Formula & Symmetry & Case & Theory & Remark & Result \\
\hline
neutral K atom interacting with a neutral Rh atom in vacuum & - & collision: head-on, energy: CM frame, electronic state: lowest found & scalar-relativistic MP2 & not checked against measurements & distance of closest approach at 30 eV 1.272 angstrom; distance of closest approach at 100 eV 1.019 angstrom; distance of closest approach at 300 eV 0.803 angstrom; distance of closest approach at 1000 eV 0.575 angstrom; distance of closest approach at 3000 eV 0.393 angstrom \\
amorphous In-Zn-O with In:Zn = 5:1 & - & O atom (bonded to 2 In and 2 Zn at 1.95 to 2.30 Å), defect-free, melt-quenched sample 1 & LAK on r2SCAN geometries & such values missed their lab check; a learned potential made the glass & ¹⁷O QCC (C_Q) 1.34 MHz \\
1H-TaS2 monolayer, free-standing, with one top-side S point vacancy and one Pt atom & - & adsorbed from above & rev-vdW-DF2 & - & Bader charge of Pt -0.67 e; atomic moment of platinum by Hirshfeld analysis 0.00 μ_B; total spin magnetic moment 0 μ_B; minimum Pt–Ta distance 2.58 angstrom \\
the Al adatom on Ca-terminated C15 Al2Ca(311) & - & ideal cut, lowest-energy termination & r²SCAN & this method missed its lab check on pure metals' adatoms; this ideal face wouldn't be stable in equilibrium & barrier height for migration along the [0-11] direction 0.81 eV \\
Ag adatom on freestanding h-BN (monolayer) with a four-atom pore, made by removing one N and its three neighbours, with all 6 rim atoms replaced by O & - & - & RPBE on r2SCAN+rVV10 geometries & not checked against measurements & through-plane migration barrier across the sheet from the landing site 1.27 eV \\
N occupying the oxygen site in amorphous 1:1:2 In-Ga-Zn oxide & - & O site originally coordinated by Ga (1.88 Å) and three Zn (2.02, 2.07, 2.08 Å), EF at the CBM, referenced to ½N2 and ½O2 & HSE06 (relaxed in HSE06) & a learned potential made the glass; not checked against measurements, and a related check on crystals missed; one site in one model; may include the glass's own relaxation; includes a lasting rearrangement of the glass & energy required to form the defect in charge state -1 3.04 eV \\
clean W(110) & - & surface W atom (bonded to 10 W, and to C and Mo of the adsorbate; level with the adsorbate-free surface's top heavy atom; one of 2 alike) beside the adsorbed product of the step Mo(CO)6 → Mo(CO)5* + CO*, adsorbed at an areal density of 0.88/nm² & r2SCAN ΔSCF on r2SCAN+rVV10 geometries & its lab check passed, but had no case like this; the product may have lower forms & EB(W 4f7/2) (EF = 0, calibrated to one experimental line) 31.34 eV; W 4f7/2 core-level shift with respect to the substrate line -0.05 eV; W 4f7/2 initial-state shift vs. the substrate line 0.06 eV; W 4f7/2 XPS shift due to final-state effects, measured from the substrate's own peak -0.11 eV \\
gas-phase reaction ZrCl3(NMe2) → ZrHCl3 + MeN=CH2 & - & - & transition-state theory on ωB97M-V//PBE0-D3(BJ) & not checked against measurements; the saddle lies below the separated products & common logarithm of the unimolecular rate coefficient in the high-pressure limit (s⁻¹), 200 °C -7.4; common logarithm of the unimolecular rate coefficient in the high-pressure limit (s⁻¹), 300 °C -3.8; common logarithm of the unimolecular rate coefficient in the high-pressure limit (s⁻¹), 400 °C -1.2 \\
ruthenium aluminum boride (Ru3Al2B2) & Cmmm & geometry optimized at the r²SCAN level, axis convention c < a < b & HSE06 & - & ρ₀λ product along a (constant mean free path approximation) 15.6 ×10⁻¹⁶ Ω m²; ρ₀λ product along b (constant mean free path approximation) 26.2 ×10⁻¹⁶ Ω m²; c-axis ρ₀λ figure of merit in the constant-mean-free-path approximation 11.5 ×10⁻¹⁶ Ω m²; ρλ product (constant mean free path, from the direction-averaged conductivity) 15.8 ×10⁻¹⁶ Ω m² \\
the gas-phase dissociative ionization e⁻ + HfCl3(StBu) → HfCl2(StBu) + Cl⁺ + 2 e⁻ & - & - & r2SCAN-D4//ωB97X-D3(BJ) & not checked against measurements & thermochemical threshold at 0 K 18.33 eV \\
molybdenum silicide (Mo3Si) & Pm-3n & V_Si–H complex, H coordinated by 3 Mo & r²SCAN & - & Bader charge on H -0.37 e; Bader atomic volume of hydrogen 4.7 Å³ \\
one added water molecule (whole or as two hydroxyls) in amorphous In-Ga oxide (In:Ga = 1:2) & - & averaged over void-adjacent sites & r²SCAN & a learned potential made the glass; not checked against measurements, and a related check on crystals missed & energy of the dissociated state (two OH groups) relative to the molecular state -0.82 eV \\
Ta4AlC3 & P63/mmc & r2SCAN structure & r2SCAN + Boltzmann transport with a constant relaxation time & this method missed its lab check on Hall coefficients for a constant mean free path & low-field Hall coefficient R0 for H ∥ a at T = 295 K -8.36 ×10⁻¹⁰ m³/C; low-field ordinary Hall coefficient RH at 295 K for B ∥ c -1.77 ×10⁻¹⁰ m³/C; orientation-averaged normal Hall coefficient at 295 K (low field, negative for n-type conduction) -6.17 ×10⁻¹⁰ m³/C \\
neutral He atom interacting with a neutral Te atom in vacuum & - & zero of energy at infinitely separated atoms, lowest electronic state obtained & scalar-relativistic ωB97M-V & not checked against measurements & interaction potential at an internuclear distance of 0.35 Å 624.6 eV; interaction potential at an internuclear distance of 0.4 Å 445.1 eV; interaction potential at an internuclear distance of 0.45 Å 327.5 eV; interaction potential at an internuclear distance of 0.5 Å 247.8 eV; interaction potential at an internuclear distance of 0.6 Å 149.9 eV; interaction potential at an internuclear distance of 0.7 Å 93.08 eV \\
ferroelectric orthorhombic ZrO2 & - & Ba replacing Zr (Ba(Zr)) & HSE06 & this charge state isn't settled & Ba–O nearest-neighbour bond length for charge +4 2.46 angstrom; off-center distance of the Ba dopant, charge state +4 0.43 angstrom; Ba–O nearest-neighbour bond length for charge +1 2.46 angstrom; off-center distance of the Ba dopant, charge state +1 0.40 angstrom; Ba–O nearest-neighbour bond length for charge -2 2.33 angstrom; off-center distance of the Ba dopant, charge state -2 0.17 angstrom \\
Y–Ge co-doped polar o-phase ZrO2 (Pca2_1) with Y on 6.25% and Ge on 3.12% of cation sites, compensated by vacancies on 1.56% of O sites & - & stress-free, single Zr29Y2GeO63 special quasirandom structure, collective polarization reversal through the Pbcm intermediate with oxygen crossing the cation planes & PBEsol & the same calculation in r2SCAN+rVV10 missed its lab check; real films switch at far lower fields & Ec,int from the path's maximum slope, forward direction 17.6 MV/cm; intrinsic coercive field from max. dE/dP along the path, backward switching 15.9 MV/cm \\
TiN(100) (clean surface) & - & reaction AlMe2(OiPr) → C5H12AlO* + H* (by C-H scission, with the H going to the surface's N; AlMe2(OiPr) = isopropoxodimethylaluminium), 1.16 nm² of surface per supercell & rev-vdW-DF2//r2SCAN+rVV10 & r2SCAN+rVV10 missed its lab check on barriers & barrier height measured from the adsorbed state 1.39 eV; ΔETS (vs. separated reactants) -1.05 eV \\
phosphosilicate glass with one P to eight Si & - & - & r2SCAN on r2SCAN+rVV10 cells & the glass is a bond-switching model & static dielectric constant 4.00; electronic dielectric constant 2.19 \\
aqueous cleavage of the Si-O bond of Si(CH3)3-OSi(OH)3 (a cluster model of a silylated oxide or low-k film) by water (helped by acetic acid) & - & microsolvated by 3 additional H2O, c(etchant) = 1 mol/L, direct path without an adduct & ωB97M-V/C-PCM//B3LYP-D4 & this method missed its lab check & Gibbs energy of activation at 25 °C taken as the largest increase from the reactants or any preceding minimum 97.8 kJ mol⁻¹; per-bond log10 TST rate (rate in s⁻¹) for 1 M etchant at T = 25 °C -4.3 \\
a free-standing (100) film of 2 cation layers cut from antipolar orthorhombic (Pbca) Hf0.5Zr0.5O2 & - & indexed on a 10.0 × 5.2 × 5.1 Å cell, Hf and Zr in alternate planes, bare & one-shot HSE06 on r2SCAN+rVV10 orbitals and geometries & not checked against measurements; the k-mesh can miss a band edge & ionisation energy I (mean of top and bottom faces) 8.23 eV; electron affinity χ (two-surface average) 2.82 eV; theoretical E_gap (counting any surface states) 5.41 eV \\
the aqueous reaction HCl + [Ga(OH)3(NH2)]⁻ → NH3 + [GaCl(OH)3]⁻ & - & undissociated molecules at 1 mol/L in pure water, no explicit solvent & r2SCAN-D4/SMD//B3LYP-D4 & checked against only a few measurements & Gibbs free energy of reaction at 25 °C -129.1 kJ mol⁻¹ \\
amorphous InGaZnO4 (a-InGaZnO4) & - & O atom (bonded to 3 Ga; 3.18 Å from the defect) at interstitial H (charge -1; as a hydroxyl; nearest metals Ga at 2.4 Å, Ga at 2.6 Å, Zn at 2.9 Å, In at 2.9 Å and Zn at 3.0 Å) & r²SCAN & not checked against measurements; a learned potential made the glass; it may ionize in a larger cell; metals trap two of the electrons, and in HSE06 such forms are almost never as stable as charge +1; includes a lasting rearrangement of the glass; without the cell's charged background, about 0.2 eV higher per unit of positive charge; with the core hole its sign may differ & O 1s BE shift (initial state only) vs. mean O BE of the defect-free film 0.23 eV; initial-state oxygen 1s core-electron binding energy minus that of the same atom without the defect 0.15 eV \\
Yb-substituted GaN in the rocksalt structure (Yb cation-site fraction 33.3%) & - & fully relaxed, single Ga32Yb16N48 SQS & r2SCAN+rVV10 & not checked against measurements & unit-cell edge length a 4.488 angstrom \\
an O vacancy in a stack of monoclinic ZrO2(010) between TiN(001) electrodes with 5.5 more O per nm² & - & 9.7 Å from the electrode's outer plane at interface 1, in the monoclinic ZrO2, at a site bonded to 4 Zr, 9.2×10¹³ per cm² & r²SCAN & one site in one model; not checked against measurements & defect formation energy at the electrode Fermi level, referenced to O2 molecules 6.38 eV; scavenging reaction energy, this site's O to an inner N site of the electrode with the N pushed interface-ward or into the interface, negative if favorable 5.52 eV; scavenging energy for moving this site's O into an existing N vacancy in the electrode (negative = favourable) 1.53 eV; energy to move O from this site to the nearer interface (negative if favorable) 4.45 eV \\
methylated amorphous SiO2 (a model of SiOCH), with 2.8 Si-CH3 and 1.4 OH per nm² & - & reaction C4H10O3P* + H2 → BuPO3H2 + H* at a full inhibitor layer of butylphosphonic acid (bound by BuPO3H2 + OH* → PC4H10O3* + H2O; 0.7 per nm²), 1.45 nm² cell, gas at 10 Pa & transition-state theory on HSE06-D3(BJ)//r2SCAN+rVV10 & r2SCAN+rVV10 missed its lab check on layers' densities and losses; one patch of a glass that a learned potential made; the slab may have a lower form & log10 of the net rate per site in s⁻¹ at 150 °C, for this reaction in the absence of competing ones -17.0; log10 of the net rate per site in s⁻¹ at 250 °C, for this reaction in the absence of competing ones -13.4; log10 of the net rate per site in s⁻¹ at 350 °C, for this reaction in the absence of competing ones -10.9; log10 of the net rate per site in s⁻¹ at 450 °C, for this reaction in the absence of competing ones -9.1 \\
bare α-Al2O3(0001) & - & reacted hexafluoroacetylacetone (enol) (split into C5HF6O2 (on Al) and H (on O)), coverage 0.73 per nm² & r2SCAN on r2SCAN+rVV10 geometries & other products may be lower & ΔE_vac relative to the adsorbate-free surface -0.12 eV \\
amorphous In-Zn oxide (In:Zn = 1:1) & - & Zn atom (with a share of the trapped electrons; neighbours O at 1.98, 2.06 and 2.10 Å; nearest metal Zn at 2.62 Å; 4.12 Å from the defect) at interstitial H (charge -1; as a hydroxyl; nearest metals Zn at 2.0 Å, In at 2.4 Å, In at 2.7 Å, In at 2.7 Å and In at 3.0 Å) & r2SCAN ΔSCF & not checked against measurements; a learned potential made the glass; metals trap two of the electrons, and in HSE06 such forms are almost never as stable as charge +1; without the cell's charged background, about 0.2 eV higher per unit of positive charge & Zn 2p core-level shift (CLS) from the mean Zn binding energy in the pristine film 0.16 eV \\
reaction Ti(CH3)(Cp)* → Ti(CH3)* + (Cp)* on Al-terminated Al3Ti(110) & - & - & harmonic transition-state theory on rev-vdW-DF2 & this method missed its lab check on barriers; the saddle has no imaginary mode on a rigid slab; a much lower path may exist; DFT didn't follow the whole path & log10 of the forward rate constant in s⁻¹ at 200 °C -4.2; log10 of the forward rate constant in s⁻¹ at 300 °C -0.9; log10 of the forward rate constant in s⁻¹ at 400 °C 1.5; log10 of the reverse rate coefficient in s⁻¹ per surface site at 300 °C, for unit coverages of the reacting species 9.3 \\
the fcc Cu(111) / B32 LiAl(110) junction & - & listed from the bottom up, matched at 10:2 surface cells, strained by up to 1.2%, each crystal's close-packed rows turned from the last one's by 6° & r²SCAN & an idealized interface & interlayer separation at the Cu/LiAl interface, Cu underneath 2.11 angstrom; shortest Cu-Li distance between the lower Cu and the upper LiAl 2.53 angstrom; shortest Cu-Al distance between the lower Cu and the upper LiAl 2.47 angstrom \\
the gas-phase protolysis Rh(C2H4)2(acac) + CH3OH → Rh(C2H4)2(CH3O) + Hacac & - & Hacac: acetylacetone (enol), acac: acetylacetonate & ωB97X-D3(BJ) & - & reaction entropy change ΔS at 298 K and a pressure of 1 bar 36.0 J/(mol K); change in zero-point energy on reaction -5.4 kJ mol⁻¹ \\
aqueous conversion of [ScF2(H2O)4]⁺ (octahedral, singlet) to [ScF2(H2O)6]⁺ (dodecahedral, singlet) & - & reaction balanced with liquid water & LC-ωPBE-D3(BJ)/SMD//B3LYP-D4 with no outer waters & not checked against measurements & ΔG⦵ at 25 °C 47.0 kJ mol⁻¹ \\
Si(100)-2×1 surface saturated with H–Si–Si–OH dimers, all oriented the same way within a row & - & Cl atom (bonded to B; one of 3 alike) of intact adsorbed BCl3, adsorbed at an areal density of 0.85/nm² & HSE06 ΔSCF on r2SCAN+rVV10 geometries & not checked against measurements; at best metastable, as a reacted form is lower & Cl 2p3/2 core-level shift with respect to B-bound Cl in gaseous BCl3 -3.36 eV \\